Simulation summary

| crystal | case | theory | remark | change in ionization potential relative to the bare film (from the bulk VBM, averaged over both surfaces) [eV] |
|---|---|---|---|---|
| t-HfO<sub>2</sub> (112) slab in vacuum (P42/nmc, 8 cation layers) | reference cell for hkl: 3.6 × 3.6 × 5.2 Å, adsorbate loading per face: 4 H<sub>2</sub>O per 36 Å² | r²SCAN+rVV10 | not checked against measurements; the bare film is only metastable; it may have no barrier to the lower form; sensitive to the arrangement of H; only metastable | 0.00 |